First-principles data

r²SCAN+U run on triclinic VPbF₆ (space group P-1) finished: E_form = -2.9 eV atom⁻¹